First-principles data

## NiIrCa [#74]
r2SCAN+rVV10 results
N(E) within ~0.2 eV of EF: 0.659 states/eV per atom

## SnAg2MgSe4 [#82]
PBEsol+SOC results
computed minimum direct energy gap: 0.147 eV